formula & space group & case & method & remark & result \\
\hline
amorphous oxide of In and Zn in the atomic ratio 1:5 & - & Zn atom (bonded to 4 O at 1.88 to 2.02 Å), no defects, quench #4 & LAK on r2SCAN geometries & such values missed their lab check; a learned potential made the glass & nuclear quadrupole coupling constant C_Q of ⁶⁷Zn -23.1 MHz \\
tetragonal TiSrO3 & - & Ti-site Tc, spin magnetic moments of 0 and 1 μB in charge states +3 and +2, respectively & HISS & depends on the cell's size; may include a distortion of the host itself; from an extrapolated curve; such barriers missed their lab check, and real ones can be far lower & height of the crossing point above the initial-state minimum in the configuration coordinate diagram, electron capture at q = +3 1.04 eV \\
clean a-Al2O3 slab & - & surface Al atom (bonded to 3 O, and to O of the adsorbate; 0.6 Å below the adsorbate-free surface's top heavy atom) beside reacted EtOH (split into C2H5O (on Al) and H (on O)), adsorbed at a surface density of 0.90 × 10¹⁴ per cm² & PBEsol ΔSCF on r2SCAN+rVV10 geometries & one small patch, and a learned potential made the glass; its calibration, in a metal, may not carry over; other products may be lower & binding energy Eb of the aluminum 2p3/2 level with respect to the vacuum level of the surface without adsorbates (calibrated to one measured line) 79.79 eV \\
capacitor at V = 0 (film: wurtzite Zn0.67Mg0.33O (0001), both electrodes: TaC (111) with C termination) & - & single-domain film of 8 cation layers, zigzag-chain ordering of the minority cation, abrupt interfaces, rocksalt TaC coherently strained to the film & LDA on r2SCAN+rVV10 geometries & the same calculation in r2SCAN+rVV10 missed its lab check; a band edge is near the Fermi level in r2SCAN+rVV10, so carriers may spill into the film; includes any change in the interface's bonding & electron barrier change ΔΦn upon polarization switching (away from the electrode minus toward it) -1.68 eV \\
(-111) surface of monoclinic HfO2, originally clean, then Cl-substituted (O replaced by 2 Cl, 1.5 per nm²) & - & recoil ejection of HfCl from the surface, HfCl (bridging ligands included) given a 24.13 eV kick normal to and out of the surface, 6 Hf-O, 1 Hf-Cl and 1 Cl-Hf bonds to the surface, Hf lying 2.49 Å below the top atom, 1.31 nm² lateral cell, 0 K, one MD run, desorbing fragment = kicked atoms with retained ligands, minus any that broke loose & r2SCAN molecular dynamics & - & upward displacement of the departing fragment at t = 96.6 fs 3.54 Å; upward displacement of the departing fragment at t = 115.99 fs 4.02 Å; upward displacement of the departing fragment at t = 138.43 fs 4.52 Å; upward displacement of the departing fragment at t = 164.83 fs 5.05 Å; upward displacement of the departing fragment at t = 191.07 fs 5.53 Å; upward displacement of the departing fragment at t = 219.35 fs 6.05 Å \\
[Sb(C2H3O2)(OH)5]⁻ anion in water & - & octahedral, singlet, ligand bound by 1 carboxyl O; ligand, in any protonation state: acetate & B3LYP-D4/C-PCM with 12 explicit outer waters & - & mean coordination bond length ⟨Sb–O(carboxyl)⟩ 2.105 Å; mean Sb–O(hydroxido) bond length 2.008 Å; number of hydrogen bonds accepted from the solute by outer-shell water molecules 4; number of H-bonds accepted from outer-shell waters 6 \\
extra O atom at an interstitial site near the amorphous HfO2/amorphous InGaZnO4 interface & - & 0.7 Å inside amorphous InGaZnO4 from interface 2, 1×Hf + 1×In + 1×O bonding in charge state +1, 2×Hf + 1×In in charge state -2 & HISS & one site in one model; the same calculation in HSE06 missed its lab check & +1/0 trap level above the valence band edge of amorphous InGaZnO4 2.04 eV \\
NH3 on the (321) surface of molybdenum precovered with 2.7 CH2CHCH2 species per nm² & - & surface cell area 1.11 nm² & optB88-vdW//rev-vdW-DF2 & the same calculation in rev-vdW-DF2 missed its lab check on clean surfaces & binding energy to the surface (negative if bound) -0.93 eV; change in adsorption energy relative to the clean surface (positive = weaker binding) 0.25 eV \\
ordered Hf0.5Zr0.5O2 & #7 & oxygen–zirconium divacancy, at an O site coordinated by 1 Hf and 2 Zr (mean distance 2.11 Å), magnetic moment 1 μB in charge state +1 and 0 μB in charge state 0, metastable configuration in charge state +1 & r2SCAN meta-GGA & such values missed their lab check & 1D effective phonon energy ħΩ, charge +1, +1/0 CCD 26 meV; relaxation energy in charge state 0, from the equilibrium geometry of charge state +1 1.20 eV; Huang–Rhys factor S for relaxation in charge state 0 from the geometry of charge state +1 32; 1D effective phonon energy ħΩ, charge 0, +1/0 CCD 32 meV; spectral width of the emission at T = 0 K (e⁻ capture, initial q = +1) 0.56 eV \\
amorphous In-Zn oxide (In:Zn = 2:1) & - & O atom (bonded to 3 In; 3.41 Å from the defect) at interstitial H (charge -1; as H on metal; nearest metals In at 1.8 Å, In at 1.9 Å, In at 3.0 Å, In at 3.4 Å and Zn at 3.7 Å) & r2SCAN meta-GGA & not checked against measurements; a learned potential made the glass; usually not the lowest form at this charge; includes a lasting rearrangement of the glass; without the cell's charged background, about 0.2 eV higher per unit of positive charge; with the core hole its sign may differ & O 1s binding energy shift in the initial-state approximation, relative to the O mean in the pristine film 0.03 eV; initial-state O 1s core-level binding energy shift relative to the same atom in the defect-free structure 0.29 eV \\
gaseous TiEt & - & name: ethyltitanium & G0W0@ωB97X-D3(BJ)//ωB97X-D3(BJ) & not checked against measurements & binding energy of the occupied level numbered 1 from the HOMO, degenerate sets counted once 6.4 eV; binding energy of the occupied level numbered 2 from the HOMO, degenerate sets counted once 7.1 eV; binding energy of the occupied level numbered 3 from the HOMO, degenerate sets counted once 8.3 eV; binding energy of the occupied level numbered 4 from the HOMO, degenerate sets counted once 8.5 eV; binding energy of the occupied level numbered 5 from the HOMO, degenerate sets counted once 11.9 eV; binding energy of the occupied level numbered 6 from the HOMO, degenerate sets counted once 12.2 eV \\
non-crystalline Ga2O3 & - & Ga atom (bonded to 4 O; 3.34 Å from the defect) at an O vacancy holding one H (charge +1; as H on metal; the missing O was bonded to 3 Ga; nearest metals Ga at 1.7 Å, Ga at 2.1 Å, Ga at 2.3 Å, Ga at 3.3 Å and Ga at 3.3 Å) & HSE06 on r2SCAN geometries & such values missed their lab check; a learned potential made the glass; the sign means little, as η is near 1 & gallium-71 quadrupolar coupling C_Q 18.5 MHz \\
clean Ir(111) & - & ordered monolayer of the phosphonic acid C11H25O4P (R-PO(OH)2 → RPO3H* + ½ H2, R = 11-hydroxyundecyl), packing density 5.24 molecules/nm², 1 per supercell & r2SCAN+rVV10 on rev-vdW-DF2 geometries & not checked against measurements; a thicker slab probably binds a little more strongly & SAM formation energy per molecule vs the unfunctionalized surface and gas-phase precursor (negative if exothermic) -2.39 eV \\
ordered In0.25Al0.75As & #215 & Al-site P, ordered phase of the alloy & DD-RSH-CAM & - & (+1/+2) charge transition level above the VBM 0.87 eV; (+1/+2) charge transition level below the CBM 1.39 eV; (0/+1) charge transition level above the VBM 1.20 eV; (0/+1) charge transition level below the CBM 1.06 eV; (-1/0) charge transition level above the VBM 1.79 eV; (-1/0) charge transition level below the CBM 0.47 eV \\
HfO2 (polar orthorhombic, No. 29) doped with Sc and Mo on 6.25% and 3.12% of the cation sites respectively & - & stress-free, single Hf29Sc2MoO64 special quasirandom structure, lowest-barrier path found without constraints for polarization reversal in 32 formula units & DFT-LDA & not checked against measurements & polarization reversal barrier 57.1 meV per formula unit \\
V_S + 2H defect close to the a-HfO2/1L-MoS2 interface & - & interface 1, 1.5 Å deep in the monolayer MoS2 & TASK & one site in one model; the passivant doesn't stay bonded at the defect; a broken-symmetry spin state; its depth differs with its charge; the same calculation in HSE06 missed its lab check & E(+1/0) − Ev, 1L-MoS2 1.69 eV \\